First-principles data

Q: What does rev-vdW-DF2//r²SCAN+rVV10 give for bis(tert-butylimido)bis(dimethylamido)molybdenum adsorbed on a full inhibitor layer of trimethoxy(propyl)silane (bound by Si(nPr)(OMe)3 → SiC5H13O2* + CH3O*; 1.7 per nm²), less one molecule per cell, on bare TiN(100) (1.78 nm² cell) (remark: not checked against measurements)?
A: The molecular adsorption energy (negative if bound) is -0.38 eV.

Task: estimate the optB88-vdW//r²SCAN+rVV10 result for bis(cyclopentadienyl)dimethylhafnium adsorbed on bare Pt(111) (1.07 nm² cell) (remark: not checked against measurements; a lower, reacted state exists; its electronic state is in doubt).
Answer: molecular adsorption energy (negative if bound) -1.69 eV

Task: estimate the ωB97M-V//r²SCAN+rVV10 result for pentanenitrile adsorbed on a-Al2O3 with an OH site density of 7.2 sites/nm² (1.11 nm² cell) (remark: not checked against measurements; one patch of a glass that a learned potential made; the slab has a lower form).
Answer: molecular adsorption energy (negative if bound) -1.19 eV

Q: What does RPBE//r²SCAN+rVV10 give for SiH2I2 adsorbed on W(110) (clean surface) (1.13 nm² cell) (remark: not checked against measurements; a lower, reacted state exists)?
A: The molecular adsorption energy (negative if bound) is -2.08 eV.

Q: What does optB88-vdW//r²SCAN+rVV10 give for Mo(C6H6)2 adsorbed on a full inhibitor layer of bis(dimethylamino)dimethylsilane (bound by SiMe2(NMe2)2 → SiC6H17N2* + ½ H2; 2.0 per nm²) on Mo(110) (clean surface) (1.54 nm² cell) (remark: not checked against measurements; a structure isn't fully relaxed)?
A: The molecular adsorption energy (negative if bound) is -0.81 eV.

Task: estimate the optB88-vdW//r²SCAN+rVV10 result for H2 adsorbed on a full inhibitor layer of bis(dimethylamino)dimethylsilane (bound by SiMe2(NMe2)2 + H* → SiC4H12N* + C2H7N; 3.1 per nm²) on amorphous Ta2O5 with 4.7 OH per nm² (1.27 nm² cell) (remark: r2SCAN+rVV10 missed its lab check on layers' densities and losses; one patch of a glass that a learned potential made; the slab has a lower form).
Answer: molecular adsorption energy (negative if bound) -0.06 eV

Task: estimate the rev-vdW-DF2//r²SCAN+rVV10 result for dichlorobis(cyclopentadienyl)hafnium adsorbed on a full inhibitor layer of acetylacetone (enol) (bound by Hacac + OH* → C5H7O2* + H2O; 3.3 per nm²) on amorphous HfO2 with 6.7 OH per nm² (1.19 nm² cell) (remark: not checked against measurements; one patch of a glass that a learned potential made).
Answer: molecular adsorption energy (negative if bound) -0.62 eV

Task: estimate the rev-vdW-DF2//r²SCAN+rVV10 result for RuO4 adsorbed on a full inhibitor layer of iodoethane (bound by EtI → C2H5* + I*; 2.7 per nm²), less one molecule per cell, on bare Cu(111) (1.48 nm² cell) (remark: not checked against measurements).
Answer: molecular adsorption energy (negative if bound) -2.74 eV

Q: What does rev-vdW-DF2//r²SCAN+rVV10 give for MoCl5 adsorbed on a full inhibitor layer of bis(dimethylamino)dimethylsilane (bound by SiMe2(NMe2)2 + H* → SiC4H12N* + C2H7N; 2.0 per nm²), less one molecule per cell, on a-TiO2 with an OH site density of 4.1 sites/nm² (1.46 nm² cell) (remark: not checked against measurements; one patch of a glass that a learned potential made)?
A: The molecular adsorption energy (negative if bound) is -1.27 eV.

Q: What does optB88-vdW//r²SCAN+rVV10 give for tricarbonyl(1,3-cyclohexadiene)ruthenium adsorbed on a full inhibitor layer of acetic acid (bound by AcOH + OH* → C2H3O2* + H2O; 3.4 per nm²) on amorphous SiO2 with 4.1 OH per nm² (1.45 nm² cell) (remark: not checked against measurements; one patch of a glass that a learned potential made; the slab has a lower form)?
A: The molecular adsorption energy (negative if bound) is -0.94 eV.

Q: What does ωB97M-V//r²SCAN+rVV10 give for HfCl4 adsorbed on a full inhibitor layer of (dimethylamino)trimethylsilane (bound by SiMe3(NMe2) + H* → SiC3H9* + C2H7N; 3.4 per nm²), less one molecule per cell, on a-InGaZnO4 with an OH site density of 6.9 sites/nm² (1.16 nm² cell) (remark: not checked against measurements; it binds more strongly between the inhibitors; one patch of a glass that a learned potential made; the slab has a lower form)?
A: The molecular adsorption energy (negative if bound) is -0.56 eV.

Task: estimate the HSE06-D3(BJ)//r²SCAN+rVV10 result for aniline adsorbed on AlN(0001), with NH2 on three in four of the top Al atoms and NH3 on the rest (1.00 nm² cell) (remark: not checked against measurements; the polar slab has an unscreened field).
Answer: molecular adsorption energy (negative if bound) -0.65 eV

Q: What does r²SCAN+rVV10 give for H2 adsorbed on β-Si3N4(0001) with 6.0 OH and 6.0 NH per nm², carrying the product of O-H* + MoCl5 → O-MoCl4* + HCl (1.50 nm² cell) (remark: not checked against measurements; the precursor's own reaction is doubtful; the slab has a lower form)?
A: The molecular adsorption energy (negative if bound) is -0.03 eV.

Q: What does r²SCAN+rVV10 give for Si2H6 adsorbed on 2×1-reconstructed Si(100) with both atoms of each dimer terminated by one Cl apiece (1.18 nm² cell) (remark: not checked against measurements; a lower, reacted state exists)?
A: The molecular adsorption energy (negative if bound) is -0.23 eV.

Task: estimate the r²SCAN+rVV10 result for bis(ethylcyclopentadienyl)ruthenium adsorbed on a full inhibitor layer of ethanol (bound by EtOH → C2H5O* + ½ H2; 5.7 per nm²) on Ru(0001) (clean surface) (1.57 nm² cell) (remark: not checked against measurements).
Answer: molecular adsorption energy (negative if bound) -0.65 eV

Q: What does r²SCAN+rVV10 give for ethanol adsorbed on clean C54-TiSi2(001) surface (1.57 nm² cell) (remark: not checked against measurements; the slab has a lower form)?
A: The molecular adsorption energy (negative if bound) is -1.24 eV.